Computed values

β-magnesium arsenide, -1% biaxial strain in the (10-10) plane / revTPSS / calculated bandgap: 0.97 eV; vs expt.: unstrained Mg3As2 (cubic, Ia-3): band gap 2.6 eV
Sn$_{8}$AuSb (C222, No. 21) / PET-OMAD-S (machine-learned potential) / atomic volume: 26.6 Å³/atom
B2 TiCo (Pm-3m) / LDA / net spin moment: 0.25 Bohr magnetons per atom
NiGe (P63/mmc) / r2SCAN / near-Fermi-level density of states (DOS, window half-width ≈ 0.2 eV): 0.450 states/eV per atom / ⟨v$_{F}$⟩: 7.179 10⁵ m/s